DFT results

Calculations on LuIr<sub>3</sub>B<sub>2</sub> (No. 191) (r2SCAN-relaxed structure) with PBEsol + Boltzmann transport with a constant relaxation time (remark: the same calculation in r2SCAN missed its lab check on Hall coefficients for a constant mean free path; the mean Hall coefficient's sign depends on the scattering that is assumed; so anisotropic that a polycrystal's value can lie far from the mean) yield an ordinary R<sub>H</sub> at 295 K (H ∥ a, low-field limit, negative if electron-like) of 2.46 ×10⁻¹⁰ m³/C, a low-field ordinary Hall coefficient R<sub>H</sub> at 295 K for B ∥ c of -6.76 ×10⁻¹⁰ m³/C and an ordinary R<sub>H</sub> at 295 K (low-field limit, directional average, negative if electron-like) of -0.612 ×10⁻¹⁰ m³/C.
With r2SCAN + T-matrix and Boltzmann transport, we obtain for a Fe interstitial defect in beta-SiC (neutral defect with 2 unpaired electrons, concentration 1 × 10²⁰ cm⁻³) (remark: this method missed its lab check; leaves out scattering by the defect's spin or reorientation; may not be converged in the phonon mesh) a κ<sub>lat</sub> at 300 K with defect-induced IFC changes alone (defect mass set to zero) of 252 W/(m K).
Calculations on Si on Y's site in cubic Y2O3 (Ia-3) (in its lowest form at each charge) with r2SCAN meta-GGA (remark: not checked against measurements) yield a relaxation volume in charge state +2 with the Fermi level at the valence band maximum of -10.2 Å^3 and a relaxation volume ΔV<sub>rel</sub> of the +2 charge state, Fermi energy at the conduction band edge of -1.5 Å^3.
With r2SCAN+rVV10//rev-vdW-DF2, we obtain for the reaction Mo(N(CH3)2)* + O* → Mo(CH3NCH2)* + OH* on Mo(321) (remark: the same calculation in rev-vdW-DF2 missed its lab check) an activation energy relative to the separately adsorbed reactants of 1.34 eV.
With RPBE//rev-vdW-DF2, we obtain for CH<sub>3</sub>CH(CH<sub>2</sub>)NCHCNC(CH<sub>2</sub>)CH<sub>3</sub>_ad → CH<sub>3</sub>CH(CH<sub>2</sub>)NCHCNC(CH<sub>2</sub>)CH<sub>2</sub>_ad + H_ad on δ-Ni<sub>2</sub>Si (100) (Ni-terminated, axes b < a < c) a reaction barrier measured from the adsorbed reactant of 0.91 eV.
With HSE06-D3(BJ)//r2SCAN+rVV10, we obtain for the etch reaction ScF3(s) + H(Me2amd)(g) → ScF2(Me2amd)(g) + HF(g) (Me2amd = N,N'-dimethylacetamidinate) of crystalline ScF<sub>3</sub> (Pm-3m) (remark: only r2SCAN+rVV10 has a lab check's verdict) an overall ΔE per removed atom of 3.53 eV.
Calculations on a Si vacancy with added H near the interface of SiO2 on the polar faces of 4H-SiC (3.2 Å into the 4H-SiC from interface 1, the Si face, (0001), of 4H-SiC against SiO2) with HSE06 hybrid DFT (remark: one site in one model; one charge is only metastable; the defect moves or rebonds away from this site; this method missed its lab check) yield a trap energy E<sub>T</sub> − E<sub>V</sub> for the +2/+1 transition, with E<sub>V</sub> of 4H-SiC of -0.05 eV.
With DFT (PBEsol), we obtain for the band of the O-H stretch of OH bonded to Si (3 modes per cell) on α-cristobalite SiO<sub>2</sub>(101) with a trimethylsiloxy grafting density of 2.4 nm⁻² and 2.4 OH groups per nm² (cell area 1.6 nm²) (remark: not checked against measurements; one of several forms of this termination) a per-cell infrared absorption intensity for light polarized normal to the surface of 19 km/mol.
With B3LYP-D4/C-PCM, we obtain for the fourth transition state in the aqueous cleavage of the Ge-Si bond of Ge(OH)2F-SiH3 (a cluster model of SiGe) by HF2⁻ (3 further explicit waters, etchant at 1 mol/L, associative path; at this point: 2 H transfers) a Ge-Si bond distance (bond to the leaving group) of 4.757 Å and a magnitude of the imaginary vibrational frequency of 588 1/cm.
Calculations on the etch step (*Si)GeBr3 + HCl(g) → *SiH + GeBr3Cl(g) (HCl breaking the last Ge-Si back bond) on H/Si(111) at a coverage of one H on every top-layer Si atom (1.15 nm² surface cell) with HSE06-D3(BJ)//r2SCAN+rVV10 (remark: r2SCAN+rVV10 missed its lab check on barriers) yield an E<sub>a</sub> (from the adsorbed state) of 2.64 eV, a relative TS energy (separated reactants = 0) of 2.37 eV, an energy barrier for the back reaction from the adsorbed product complex of 2.19 eV and an overall E<sub>a</sub> (max. rise from any state to a later one, incl. desorption) of 2.64 eV.
With r2SCAN+rVV10, we obtain for hydroxylated anatase TiO2(001), with 4.7 terminal OH per nm², after replacing 0.8 OH per nm² by F (1.28 nm² cell) an average Bader charge, before surface modification, on surface Ti atoms that receive 1 added F of 2.32 e, a mean net atomic charge (Bader) after modification, surface Ti with 1 added F neighbors of 2.35 e, a mean Ti–O back-bond length before modification, for back bonds that stay intact, surface Ti bonded to 1 of the added F of 1.918 Å and a mean Ti–O back-bond length after modification, intact back bonds of surface Ti bonded to 1 added F of 1.912 Å.
Calculations on the gas-phase reaction ZnMe2(PH3) → ZnMe2 + PH3 with r2SCAN-D4//PBE0-D3(BJ) (remark: not checked against measurements; a ligand is only loosely held) yield a BDE_298 of 8.6 kJ/mol.
With PBEsol at r2SCAN's lattice, we obtain for a substitutional Al impurity at the Hf site complexed with a H interstitial defect in ferroelectric orthorhombic HfO<sub>2</sub> (charge state -2, C1 symmetry) a d<sub>min</sub>(H–Hf) at the defect (96-atom host supercell, 1 k-point) of 1.992 Å.
Calculations on an additional ruthenium atom in an a-C:H matrix with 36 atomic percent hydrogen (charge state -1, averaged over the lowest-energy site in each cell) with r2SCAN meta-GGA (remark: this method missed its lab check; the glass is a bond-switching model) yield a NN distance around Ru of 1.84 Å.
Calculations on OH⁻-mediated W–O bond scission in the WO<sub>3</sub> model cluster WO<sub>2</sub>(OH)-OWO<sub>2</sub>OH in water (6 additional explicit water molecules, 1 M etchant, hydrolysis) with B3LYP-D4/C-PCM (remark: this method missed its lab check; the metal has fewer neighbors than in many solids, so may react far more easily than its film; the metal may hold too few waters; ωB97M-V's barriers on metals are below measured ones; forms with a further bridge, which can be much lower, were left out) yield a Gibbs free energy at 25 °C of the upper point relative to the lower point (points taken from the ωB97M-V barrier) of 16.2 kJ/mol.
Calculations on a Ta atom (in C10H30N5Ta; bonded to 5 N, and to O of the surface) of reacted Ta(NMe2)5 (split into C8H24N4Ta (on Ga and O) and C2H6N (on Ga)) on bare amorphous InGaZnO4 (coverage 0.86 per nm²) with PBEsol ΔSCF on r2SCAN+rVV10 geometries (remark: its lab check passed, but had no case like this; one small patch, and a learned potential made the glass; its calibration, in a metal, may not carry over; other products may be lower; less sure for a transition metal in a compound) yield a Ta 4f7/2 BE (vs. E<sub>vac</sub> of the adsorbate-free surface, one-point calibration to experiment) of 30.27 eV.
With r2SCAN+rVV10, we obtain for pseudomorphic Ir on Hf(0001) (remark: this method missed its lab check on wetting; the slab's magnetism may be an artefact) a film growth energy per atom for ML 1 with unstrained bulk metal as the reference (negative sign = wetting) of -0.42 eV, an incremental formation energy per atom of layer 2 vs. unstrained bulk metal of 1.84 eV, an incremental formation energy per atom of layer 3 vs. unstrained bulk metal of 0.67 eV, a Δγ = (E<sub>ML</sub>/sub − E<sub>sub</sub> − N E<sub>bulk</sub>)/A of -0.77 J/m^2, an adsorption energy per atom of the first monolayer, free-atom reference (positive = exothermic) of 8.00 eV and a ΔE<sub>bury</sub> per atom (first ML beneath one substrate layer) of -0.45 eV.
Calculations on the gas-phase dissociative ionization e⁻ + tBu-amd → (CH3)2CNC(CH3)NC(CH3)3⁺ + CH3 + 2 e⁻ (parent molecule: the neutral radical of the N,N'-di-tert-butylacetamidinato ligand) with ωB97M-V//ωB97X-D3(BJ) (remark: not checked against measurements) yield a thermochemical onset at 0 K of 8.43 eV.
Calculations on a Zn atom (neighbours O at 1.93, 1.95 and 2.04 Å; H at 1.63 Å; nearest metal Zn at 2.88 Å; 1.63 Å from the defect) at an O vacancy holding one H (charge -1; as H on metal; the missing O was bonded to 2 In, 1 Ga and 1 Zn; nearest metals Zn at 1.9 Å, Ga at 2.0 Å, In at 2.1 Å, In at 2.4 Å and Ga at 3.4 Å) in a-InGaZnO (In:Ga:Zn = 3:1:2) with LAK ΔSCF on r2SCAN geometries (remark: not checked against measurements; a learned potential made the glass; it may ionize in a larger cell; metals trap two of the electrons, and in HSE06 such forms are almost never as stable as charge +1; without the cell's charged background, about 0.2 eV higher per unit of positive charge) yield a Zn 2p BE shift vs. mean Zn BE of the defect-free film of 0.49 eV.
With r2SCAN meta-GGA, we obtain for an O atom (bonded to 1 In and 3 Zn; 3.92 Å from the defect) at an O vacancy holding two H (charge +2; as one H on metal and a hydroxyl; the missing O was bonded to 1 Ga and 3 Zn; nearest metals Ga at 1.8 Å, Zn at 2.1 Å, Zn at 2.3 Å, Zn at 2.8 Å and Zn at 3.3 Å) in a-InGaZnO (In:Ga:Zn = 1:3:6) (remark: such values missed their lab check; a learned potential made the glass; the structure isn't a minimum in HSE06) a nuclear quadrupole coupling constant C_Q of ¹⁷O of 2.64 MHz and an EFG asymmetry parameter η of 0.64.
With scalar-relativistic MP2, we obtain for a pair of neutral Cu and Pt atoms in vacuum (lowest-energy state found, classical scattering from the repulsive branch, as a function of c.m. collision energy) (remark: not checked against measurements; less sure, as one determinant describes the pair poorly) a momentum-transfer cross section at 100 eV of 4.37 Å².
Calculations on SiHCl<sub>3</sub>* → SiCl<sub>3</sub>* + H* on the Si-terminated NiSi<sub>2</sub>(111) surface with harmonic transition-state theory on rev-vdW-DF2 (remark: this method missed its lab check on barriers) yield a log10(k<sub>1</sub>/s⁻¹), forward step, T = 200 °C of 7.4, a log10(k<sub>1</sub>/s⁻¹), forward step, T = 300 °C of 8.2, a log10(k<sub>1</sub>/s⁻¹), forward step, T = 400 °C of 8.8, a log10 k<sub>b</sub> (s⁻¹ per site, unit coverages) at 300 °C of 1.7 and a log10 of the probability of reaction per surface impingement from the gas at 300 °C of -4.6.
With harmonic transition-state theory on RPBE//rev-vdW-DF2, we obtain for the reaction Al(C2H5)* + H* → Al* + C2H6* on Al-terminated θ-CuAl2(001) a log10 k<sub>b</sub> (s⁻¹ per site, unit coverages) at 300 °C of -4.5.
With r2SCAN+rVV10, we obtain for a Pca2_1 Hf<sub>0.5</sub>Zr<sub>0.5</sub>O<sub>2</sub> (110) slab in vacuum (8 cation layers) (P<sub>s</sub> along c, interleaved Hf and Zr atomic layers, double-sided NH<sub>3</sub> adsorption, 1 per side per 37 Å² cell) (remark: not checked against measurements) an interlayer relaxation between cation layers 1 and 2 relative to the bulk (numbered from the surface, averaged over both faces) of -7.2 %, an interlayer relaxation between cation layers 2 and 3 relative to the bulk (numbered from the surface, averaged over both faces) of 3.2 %, an interlayer relaxation between cation layers 3 and 4 relative to the bulk (numbered from the surface, averaged over both faces) of -1.9 % and an interlayer relaxation between cation layers 4 and 5 relative to the bulk (numbered from the surface, averaged over both faces) of 1.0 %.